## amorphous Ga-Zn mixed oxide with a molar Ga-to-Zn ratio of 5:1, Ga atom (bonded to 6 O; 3.66 Å from the defect) at an O vacancy (charge 0; the missing O was bonded to 3 Ga; nearest metals Ga at 1.4 Å, Ga at 1.6 Å, Ga at 2.0 Å, Ga at 2.8 Å and Zn at 3.1 Å)
DFT-r2SCAN results
remark: not checked against measurements; a learned potential made the glass; with the core hole its sign may differ
initial-state Ga 1s core-level shift (CLS) from the mean Ga binding energy in the defect-free film: 0.09 eV
initial-state Ga 1s core-level binding energy shift relative to the same atom in the defect-free structure: -0.14 eV

## the gas-phase protolysis Sn(CH3)Cl3 + HCl → SnCl4 + CH4
PW6B95-D3(BJ)//ωB97X-D3(BJ) results
remark: the same calculation in ωB97M-V missed its lab check on activation energies
H(TS) − H(separated reactants) at 298 K on the singlet (S = 0) surface: 141.4 kJ/mol

## ALD surface step CH3OH* + F* → CH3O* + HF* on Rh(111) with 9.9 nm⁻² of preadsorbed F, 1.01 nm² of surface per periodic cell
rev-vdW-DF2 results
remark: not checked against measurements; an adsorbed state may be short-lived
reaction energy relative to isolated adsorbed species, without coadsorbate interactions: -0.50 eV

## a Ga vacancy near the interface of pseudomorphic Al0.5Ga0.5N on GaN(0001), 4.1 Å into the Al0.5Ga0.5N from interface 1, the Ga face, (0001), of GaN against Al0.5Ga0.5N, at a site bonded to 4 N
DFT-HSE06 results
remark: one site in one model
total spin moment in charge state -2: 1 Bohr magnetons
d_min(N–N) across the vacancy, q = -2: 3.52 Å
largest atomic Hirshfeld spin population, on N, charge state -2: 0.73 Bohr magnetons